{"formula": "RhNb", "sg": "P4/mmm, #123", "case": "strained +1.2% in shear between [100] and [001]", "xc": "HSE06", "remark": "without LO-TO splitting", "highest phonon wavenumber at q = 0 (without LO–TO splitting) [cm^-1]": 224}
{"formula": "Al2GaN3", "sg": "I-4m2, #119", "case": "uniaxially strained by +1.6% along [100]", "xc": "r2SCAN", "remark": "without LO-TO splitting", "highest phonon wavenumber at q = 0 (without LO–TO splitting) [cm^-1]": 777}
{"formula": "AlB3Sb3As", "sg": "Pm, #6", "xc": "PBEsol", "remark": "without LO-TO splitting", "highest phonon wavenumber at q = 0 (without LO–TO splitting) [cm^-1]": 584}
{"formula": "Ga2AlZn3Y6", "sg": "Immm, #71", "case": "uniaxially strained by +2.4% along [001]", "xc": "PBEsol", "remark": "without LO-TO splitting", "highest phonon wavenumber at q = 0 (without LO–TO splitting) [cm^-1]": 262}
{"formula": "ZrSnPtS6", "sg": "Cm", "xc": "rVV10", "remark": "without LO-TO splitting", "highest phonon wavenumber at q = 0 (without LO–TO splitting) [cm^-1]": 350}
{"formula": "Hg2Cd5S6Se", "sg": "Imm2, #44", "case": "uniaxially strained by -1% along [100]", "xc": "Stillinger-Weber (force field)", "remark": "without LO-TO splitting", "highest phonon wavenumber at q = 0 (without LO–TO splitting) [cm^-1]": 381}
{"formula": "Ca3NBi", "sg": "P63/mmc, #194", "case": "at the lattice parameters of Ca3NSb", "xc": "PET-MAD-S 1.6 (machine-learned potential)", "remark": "without LO-TO splitting", "highest phonon wavenumber at q = 0 (without LO–TO splitting) [cm^-1]": 626}
{"formula": "KAuF6 (potassium hexafluoroaurate)", "sg": "R-3, #148", "case": "at the lattice parameters of RbAuF6", "xc": "r²SCAN+D3(BJ)-ATM", "remark": "without LO-TO splitting", "highest phonon wavenumber at q = 0 (without LO–TO splitting) [cm^-1]": 620}
{"formula": "Cd2AsI", "sg": "I-42d", "case": "at 3 GPa", "xc": "r2SCAN", "remark": "without LO-TO splitting", "highest phonon wavenumber at q = 0 (without LO–TO splitting) [cm^-1]": 266}
{"formula": "TiTa2Si2", "sg": "P4/mbm", "xc": "PBEsol", "remark": "without LO-TO splitting", "highest phonon wavenumber at q = 0 (without LO–TO splitting) [cm^-1]": 497}
{"formula": "Zn2CuMo", "sg": "P4/mmm, #123", "xc": "PBEsol", "remark": "without LO-TO splitting", "highest phonon wavenumber at q = 0 (without LO–TO splitting) [cm^-1]": 242}
{"formula": "CdRbP", "sg": "P63/mmc, #194", "case": "at the lattice parameters of KCdP", "xc": "HSE06", "remark": "without LO-TO splitting", "highest phonon wavenumber at q = 0 (without LO–TO splitting) [cm^-1]": 284}
{"formula": "SnNi4Y", "sg": "Cmmm, #65", "case": "at the lattice parameters of YNi4Ge", "xc": "MACE-MPA-0 (machine-learned potential)", "remark": "without LO-TO splitting", "highest phonon wavenumber at q = 0 (without LO–TO splitting) [cm^-1]": 370}
{"formula": "Co3ZrB", "sg": "Pm-3m, #221", "xc": "r2SCAN", "remark": "doubtful; without LO-TO splitting", "highest phonon wavenumber at q = 0 (without LO–TO splitting) [cm^-1]": 675}
{"formula": "SnCa2F8", "sg": "C2/m, #12", "case": "at the lattice parameters of Sr2SnF8", "xc": "HSE06", "remark": "without LO-TO splitting", "highest phonon wavenumber at q = 0 (without LO–TO splitting) [cm^-1]": 561}
{"formula": "Al2InP2As", "sg": "I-4m2, #119", "case": "uniaxially strained by -2.4% along [110]", "xc": "r2SCAN", "remark": "without LO-TO splitting", "highest phonon wavenumber at q = 0 (without LO–TO splitting) [cm^-1]": 435}
{"formula": "SnPb5S4Se2", "sg": "P-3m1, #164", "case": "-1.2% (11-20) biaxial strain", "xc": "r2SCAN", "remark": "without LO-TO splitting", "highest phonon wavenumber at q = 0 (without LO–TO splitting) [cm^-1]": 232}
{"formula": "Zn3CdTeSe3", "sg": "Pm, #6", "xc": "PBEsol", "remark": "without LO-TO splitting", "highest phonon wavenumber at q = 0 (without LO–TO splitting) [cm^-1]": 216}
{"formula": "Hf2Mo", "sg": "P-3m1", "xc": "HSE06", "remark": "without LO-TO splitting", "highest phonon wavenumber at q = 0 (without LO–TO splitting) [cm^-1]": 188}
{"formula": "RbK2LaCl6", "sg": "R3", "case": "+4.5% uniaxial strain along [0001]", "xc": "r2SCAN", "remark": "without LO-TO splitting", "highest phonon wavenumber at q = 0 (without LO–TO splitting) [cm^-1]": 241}
{"formula": "GeClBr", "sg": "C2/m, #12", "xc": "rVV10", "remark": "doubtful: it relaxed to a cell whose proportions differ from the given one's by over 8%; without LO-TO splitting", "highest phonon wavenumber at q = 0 (without LO–TO splitting) [cm^-1]": 218}
{"formula": "ScBr3 (scandium bromide)", "sg": "Pm-3m, #221", "xc": "LDA", "remark": "without LO-TO splitting", "highest phonon wavenumber at q = 0 (without LO–TO splitting) [cm^-1]": 195}
{"formula": "B11 AgTi", "sg": "P4/nmm, #129", "xc": "HISS", "remark": "without LO-TO splitting", "highest phonon wavenumber at q = 0 (without LO–TO splitting) [cm^-1]": 328}
{"formula": "CoRuZrSc", "sg": "P4mm, #99", "case": "-1.2% (100) biaxial strain", "xc": "PET-OMat-S (machine-learned potential)", "remark": "without LO-TO splitting", "highest phonon wavenumber at q = 0 (without LO–TO splitting) [cm^-1]": 307}
{"formula": "BaPt4O8", "sg": "R-3m", "xc": "PBEsol", "remark": "without LO-TO splitting", "highest phonon wavenumber at q = 0 (without LO–TO splitting) [cm^-1]": 525}
{"formula": "InCdSc2", "sg": "Fm-3m, #225", "xc": "HISS", "remark": "without LO-TO splitting", "highest phonon wavenumber at q = 0 (without LO–TO splitting) [cm^-1]": 202}
{"formula": "Sr3SSe2", "sg": "Immm, #71", "xc": "PBEsol", "remark": "without LO-TO splitting", "highest phonon wavenumber at q = 0 (without LO–TO splitting) [cm^-1]": 203}
{"formula": "V2MoN3", "sg": "R32", "xc": "LDA", "remark": "without LO-TO splitting", "highest phonon wavenumber at q = 0 (without LO–TO splitting) [cm^-1]": 673}
{"formula": "InV2", "sg": "I4/mmm, #139", "case": "-2% (001) biaxial strain", "xc": "PBEsol", "remark": "without LO-TO splitting", "highest phonon wavenumber at q = 0 (without LO–TO splitting) [cm^-1]": 303}
{"formula": "Ga3Co4Mn", "sg": "R-3m, #166", "xc": "r2SCAN", "remark": "without LO-TO splitting", "highest phonon wavenumber at q = 0 (without LO–TO splitting) [cm^-1]": 276}
{"formula": "SnGe4SSe4", "sg": "R3m, #160", "xc": "SevenNet-l3i5 (machine-learned potential)", "remark": "without LO-TO splitting", "highest phonon wavenumber at q = 0 (without LO–TO splitting) [cm^-1]": 255}
{"formula": "ZnSiAs2 (zinc silicon arsenide)", "sg": "R3m, #160", "case": "(11-20) biaxial strain, ε∥ = +2%, ε⊥ = 0", "xc": "r2SCAN", "remark": "without LO-TO splitting", "highest phonon wavenumber at q = 0 (without LO–TO splitting) [cm^-1]": 423}